DFT results

| crystal | symmetry | system | theory | density of states within about 0.2 eV of the Fermi energy [states/eV per atom] | ⟨v<sub>F</sub>⟩ [10⁵ m/s] | energy relative to the unstrained structure [meV/atom] | shear stress [GPa] |
|---|---|---|---|---|---|---|---|
| MgZrNi<sub>2</sub> | #225 | [001], [110] shear strain component = +1.5% | r²SCAN+rVV10 | 0.684 | 4.833 | 0.744 | 1.038 |